Computed values

Within mBEEF, a substitutional Bi impurity at the Te site in orthorhombic AgGaSTe in #24 (site fraction 1/8) (remark: doubtful: it includes the strain energy of another functional's geometry) is found to have a substitutional energy of 1.52 eV.
A substitutional Sb impurity at the W site in hexagonal TiW2NbSe8 in #187 (site fraction 1/8) was studied in rVV10, where its N(E) within ~0.4 eV of E_F equals 0.472 states/eV per atom.